DFT results

Crystal  Case  Functional  Remark  Result
amorphous InGaZnO4 (cooled at 3 K/ps)  O atom (bonded to 1 In and 3 Zn at 1.89 to 2.47 Å), defect-free, quenched sample 3  r2SCAN  such values missed their lab check; a learned potential made the glass  C_Q (e²qQ/h) of ¹⁷O 2.50 MHz; quadrupole asymmetry parameter η 0.21
a-In-Zn-O (cation ratio In:Zn = 1:3)  O atom (neighbours Zn at 1.97 Å (which has 4 O), Zn at 2.00 Å (4 O), In at 2.08 Å (5 O), In at 2.37 Å (5 O); 2.54 Å from the defect) at an O vacancy holding two H (charge 0; as two H on metals; the missing O was bonded to 3 In and 1 Zn; nearest metals In at 2.1 Å, Zn at 2.1 Å, In at 2.2 Å, In at 2.6 Å and Zn at 2.9 Å)  r2SCAN  such values missed their lab check; a learned potential made the glass  C_Q (e²qQ/h) of ¹⁷O -3.39 MHz; quadrupole asymmetry parameter η 0.64
amorphous phase of In-Ga-Zn-O with 1:2:1 cation stoichiometry  O atom (bonded to 1 Ga and 2 Zn; 2.96 Å from the defect) at interstitial H (charge -1; as a hydroxyl; nearest metals Ga at 2.5 Å, Ga at 2.6 Å, Ga at 2.6 Å, In at 2.7 Å and Ga at 3.4 Å)  r2SCAN  such values missed their lab check; a learned potential made the glass; metals trap two of the electrons, and in HSE06 such forms are almost never as stable as charge +1; includes a lasting rearrangement of the glass  C_Q (e²qQ/h) of ¹⁷O 4.97 MHz; quadrupole asymmetry parameter η 0.57
a-In-Ga-O (cation ratio In:Ga = 1:1)  O atom (bonded to 1 In and 2 Ga; 2.90 Å from the defect) at an O vacancy (charge +2; the missing O was bonded to 2 In and 1 Ga; nearest metals In at 2.1 Å, Ga at 2.5 Å, In at 2.6 Å, In at 3.2 Å and In at 3.3 Å)  HSE06 on r²SCAN geometries  such values missed their lab check; a learned potential made the glass; includes a lasting rearrangement of the glass  C_Q (e²qQ/h) of ¹⁷O 5.76 MHz
amorphous phase of In-Ga-Zn-O with 5:1:6 cation stoichiometry  O atom (bonded to 4 In; 2.67 Å from the defect) at an O vacancy holding two H (charge +2; as one H on metal and a hydroxyl; the missing O was bonded to 3 In; nearest metals In at 2.0 Å, In at 2.3 Å, In at 2.6 Å, In at 2.9 Å and In at 3.3 Å)  HSE06 on r²SCAN geometries  such values missed their lab check; a learned potential made the glass  C_Q (e²qQ/h) of ¹⁷O 2.82 MHz
amorphous In-Ga-Zn oxide (In:Ga:Zn = 10:1:1)  O atom (bonded to 3 In; 3.47 Å from the defect) at an O vacancy (charge +2; the missing O was bonded to 3 In; nearest metals In at 1.9 Å, In at 2.2 Å, In at 2.6 Å, In at 3.5 Å and In at 3.7 Å)  LAK on r²SCAN geometries  such values missed their lab check; a learned potential made the glass; the structure isn't a minimum in HSE06; includes a lasting rearrangement of the glass  C_Q (e²qQ/h) of ¹⁷O 4.06 MHz
amorphous phase of In-Ga-Zn-O with 2:1:1 cation stoichiometry  O atom (bonded to 2 In, 1 Ga and 1 Zn; 3.26 Å from the defect) at interstitial H (charge -1; as H on metal; nearest metals Zn at 1.5 Å, Ga at 2.1 Å, In at 2.6 Å, In at 3.2 Å and Ga at 3.5 Å)  HSE06 on r²SCAN geometries  such values missed their lab check; a learned potential made the glass; usually not the lowest form at this charge  C_Q (e²qQ/h) of ¹⁷O -4.11 MHz
amorphous phase of In-Ga-Zn-O with 4:1:1 cation stoichiometry  O atom (bonded to 1 In, 1 Ga and 2 Zn at 1.96 to 2.23 Å), undefected host, quenched structure no. 3  r2SCAN  such values missed their lab check; a learned potential made the glass; the sign means little, as η is near 1  C_Q (e²qQ/h) of ¹⁷O -1.97 MHz; quadrupole asymmetry parameter η 0.98